Computed values

## FePd2Cu (P4/mmm), (110) surface, 3.8 Å film
r²SCAN results
⟨d<sub>NN</sub>⟩: 2.538 Å
height difference between the highest and lowest nuclei in the film: 1.994 Å
closest atom–atom distance: 2.529 Å

## (100) BaLaBi surface (I4/mmm), 7.4 Å film
r²SCAN results
⟨d<sub>NN</sub>⟩: 3.451 Å
height difference between the highest and lowest nuclei in the film: 6.140 Å
closest atom–atom distance: 3.269 Å

## TiSiC2 (R3m), (11-20) surface, 7.9 Å film
r²SCAN results
⟨d<sub>NN</sub>⟩: 1.897 Å
height difference between the highest and lowest nuclei in the film: 6.310 Å
closest atom–atom distance: 1.778 Å

## (010) ScInAlN<sub>3</sub> surface (C2/c), 14.0 Å film
r²SCAN results
⟨d<sub>NN</sub>⟩: 2.074 Å
height difference between the highest and lowest nuclei in the film: 12.62 Å
closest atom–atom distance: 1.936 Å

## SbAsTe<sub>3</sub> (C2/m), ultrathin sheet, 1 layer
HSE06+D3 results
⟨d<sub>NN</sub>⟩: 2.775 Å
thickness excluding van der Waals radii: 6.197 Å
length of lattice vector a: 4.111 Å
b: 10.51 Å

## (100) Pd<sub>4</sub>Ge surface (Cmmm), 8.0 Å film
r²SCAN results
⟨d<sub>NN</sub>⟩: 2.458 Å
height difference between the highest and lowest nuclei in the film: 6.020 Å
closest atom–atom distance: 2.428 Å

## (110) Zr<sub>4</sub>PdAu surface (P4/mmm), 7.0 Å film
r²SCAN results
⟨d<sub>NN</sub>⟩: 2.849 Å
height difference between the highest and lowest nuclei in the film: 4.562 Å
closest atom–atom distance: 2.807 Å

## (010) Cu<sub>2</sub>GeO<sub>3</sub> surface (Cc), 10.6 Å film
HSE06 results
⟨d<sub>NN</sub>⟩: 1.789 Å
height difference between the highest and lowest nuclei in the film: 9.595 Å
closest atom–atom distance: 1.688 Å